According to r²SCAN, ZrCaGeO₅ in C2/c, monoclinic has an electrons per atom (filled shells, Zr 4d) of 1.7, a band centre from the valence band top (filled shells, Zr 4d) of -2.77 eV, an electrons per atom (filled shells, Ge 4s) of 0.5, a band centre from the valence band top (filled shells, Ge 4s) of -6.62 eV, an electrons per atom (filled shells, Ge 4p) of 1.0 and a band centre from the valence band top (filled shells, Ge 4p) of -3.82 eV. According to GW (G0W0@HSE06), MgHg4Se5 in I-4m2 has a theoretical least direct gap of 0.56 eV, a quasiparticle weight at valence top of 0.72 and a quasiparticle weight at conduction bottom of 0.75. According to r²SCAN+rVV10, C₈H₁₆N₂O₆S in C2/c, monoclinic has an electron effective mass of 22.00 electron masses. At the r²SCAN+rVV10 level, LaCa₄Se₅ in I4/mmm, tetragonal shows an interband ε2 (0.5 eV) of 0.08, an interband ε2 (0.75 eV) of 6.7, an interband ε2 (1 eV) of 4.1, an interband ε2 (1.25 eV) of 1.3, an interband ε2 (1.5 eV) of 0.92 and an interband ε2 (2 eV) of 0.89.